Calculations on polar o-HfO2 co-doped on the cation sublattice with Sc (12.5%) and W (6.25%) (σ = 0, Hf26Sc4W2O64 SQS (one configuration), homogeneous P reversal through Pbcm, O anions traversing the metal planes) with DFT (LDA) (remark: not checked against measurements) yield a polarization switching barrier of 162.9 meV per formula unit, a total energy change on polarization reversal with the dopant configuration frozen of -1.4 meV per formula unit and a Psp (half the switching charge along c) of 69.9 μC/cm².
With DFT-PBEsol, we obtain for polar orthorhombic (Pca21) Hf0.75Zr0.25O2 with Ba on 3.12% of the cation sites and compensating vacancies on 1.56% of the O sites (stress-free, one quasi-random Hf23Zr8BaO63 cell, uniform polarization reversal with the polar and spacer layers swapping roles) (remark: not checked against measurements; another path to the same state is lower) a polarization switching barrier of 93.7 meV per formula unit.
Calculations on Zn-Ti co-doped wurtzite GaN with 8.33% Zn and 8.33% Ti on the cation sites ((0001)-oriented film at -2% biaxial strain, single Ga40Zn4Ti4N48 special quasirandom structure, lowest unconstrained polarization-switching path found for 48 formula units) with DFT (LDA) (remark: not checked against measurements) yield a polarization switching barrier of 116.3 meV per formula unit.
Calculations on Pca2₁ Hf0.5Zr0.5O2 with 12.5% Ce on the cation sites ((001) epitaxial film, biaxial strain of -2%, alloy modelled by one Hf14Zr14Ce4O64 SQS, spatially uniform switching via a tetragonal structure) with DFT-PBEsol (remark: not checked against measurements) yield a polarization switching barrier of 34.4 meV per formula unit, a total energy change on polarization reversal with the dopant configuration frozen of 4.9 meV per formula unit and a Psp (half the switching charge along c) of 53.3 μC/cm².
With DFT-r2SCAN, we obtain for polar o-HfO2 co-doped on the cation sublattice with Al (6.25%) and Nb (6.25%) ((001)-oriented film at 0% epitaxial strain, biaxial, one Hf28Al2Nb2O64 special quasirandom structure, uniform switching through the Pbcm phase, oxygen ions passing through the cation planes) (remark: not checked against measurements) a polarization switching barrier of 176.7 meV per formula unit, a total energy change on polarization reversal with the dopant configuration frozen of 2.0 meV per formula unit and a Psp (half the switching charge along c) of 76.9 μC/cm².
With DFT (LDA), we obtain for Zn-Ti co-doped wurtzite Al0.75Sc0.25N with 8.33% Zn and 8.33% Ti on the cation sites (fully relaxed, one Al28Sc12Ti4Zn4N48 SQS, uniform switching through the layered hexagonal (P6_3/mmc) structure) (remark: not checked against measurements) a polarization switching barrier of 42.6 meV per formula unit, a total energy change on polarization reversal with the dopant configuration frozen of 7.0 meV per formula unit and a Psp (half the switching charge along c) of 110.2 μC/cm².
Calculations on polar orthorhombic (Pca21) ZrO2 with Tb on 6.25% of the cation sites and compensating vacancies on 1.56% of the O sites (stress-free, one quasi-random Zr30Tb2O63 cell, uniform polarization reversal through the tetragonal structure) with DFT-PBEsol (remark: not checked against measurements) yield a polarization switching barrier of 27.4 meV per formula unit, a total energy change on polarization reversal with the dopant configuration frozen of 12.8 meV per formula unit and a Psp (half the switching charge along c) of 48.8 μC/cm².
With r2SCAN+rVV10, we obtain for wurtzite Al0.75Sc0.25N with Mg on 8.33% of the cation sites and Ti on 8.33% of the cation sites (stress-free, one quasi-random Al28Sc12Ti4Mg4N48 cell, lowest unconstrained path found for polarization reversal in 48 formula units) (remark: not checked against measurements) a polarization switching barrier of 45.9 meV per formula unit.
With DFT (LDA), we obtain for polar orthorhombic (Pca21) HfO2 with Ag on 6.25% of the cation sites and compensating vacancies on 4.69% of the O sites (stress-free, one quasi-random Hf30Ag2O61 cell, uniform polarization reversal with oxygen crossing the cation planes, through Pbcm) (remark: not checked against measurements) a polarization switching barrier of 176.6 meV per formula unit, a total energy change on polarization reversal with the dopant configuration frozen of 16.1 meV per formula unit and a Psp (half the switching charge along c) of 65.2 μC/cm².
Calculations on Pca2₁ HfO2 with 12.5% Ce on the cation sites ((111)-oriented film at 0% epitaxial strain, biaxial, one Hf28Ce4O64 special quasirandom structure, uniform switching through the Pbcm phase, oxygen ions passing through the cation planes) with HSE06 on r2SCAN+rVV10 geometries (remark: not checked against measurements) yield a polarization switching barrier of 192.2 meV per formula unit.
With r2SCAN+rVV10, we obtain for Li-Sc co-doped wurtzite ZnO with 4.17% Li and 4.17% Sc on the cation sites (fully relaxed, one Zn44Li2Sc2O48 SQS, lowest unconstrained polarization switching pathway found for 48 f.u.) (remark: not checked against measurements) a polarization switching barrier of 61.4 meV per formula unit.
With HSE06 on r2SCAN+rVV10 geometries, we obtain for ZrO2 (Pca2₁) (coherent (nucleation-free) switching through Pbcm, oxygen shifting across the cation planes, (101) film, +2% biaxial strain) (remark: not checked against measurements) a polarization switching barrier of 196.8 meV per formula unit.